First-principles data

r2SCAN+rVV10 gives α-strontium monoaluminate(010) a specific surface energy of 1.62 J/m2. r2SCAN predicts that LaSi3Ta(20-21) (P63/mmc) has a specific surface energy of 1.56 J/m2. r2SCAN predicts that lithium trititanate(100) (P21/m) has a specific surface energy of 0.76 J/m2. r2SCAN+rVV10 gives Ag2BeS4Sn(102) (I-42m) a specific surface energy of 0.63 J/m2. r2SCAN gives the (10-10) surface of BaZnO2 (P3121) a specific surface energy of 0.98 J/m2. r2SCAN predicts that the (310) surface of Sc4HfN5 (I4/m) has a specific surface energy of 1.47 J/m2. r2SCAN gives tetragonal strontium bismuth tantalum oxide(105) a specific surface energy of 0.97 J/m2. r2SCAN+rVV10 gives Ca2SSe(112) (P-4m2) a specific surface energy of 0.62 J/m2. r2SCAN+rVV10 gives InTe3(010) (Cmcm) a specific surface energy of 0.20 J/m2. r2SCAN+rVV10 gives AgInPo4Zn2(101) (I-42m) a specific surface energy of 0.41 J/m2. r2SCAN+rVV10 predicts that Cd2Hf4N(331) (Fd-3m) has a specific surface energy of 1.92 J/m2. r2SCAN predicts that BiHgSb(01-12) (P3m1) has a specific surface energy of 0.28 J/m2. r2SCAN predicts that the (10-1) surface of K2NaBP2 (C2/m) has a specific surface energy of 0.33 J/m2. r2SCAN predicts that the (110) surface of BaCu2Se2 (I4/mmm) has a specific surface energy of 0.45 J/m2. r2SCAN predicts that Ag16B8Ga7S32Sb(110) (I-4) has a specific surface energy of 0.26 J/m2. r2SCAN gives B2Mo2Os(221) (Pnnm) a specific surface energy of 2.65 J/m2.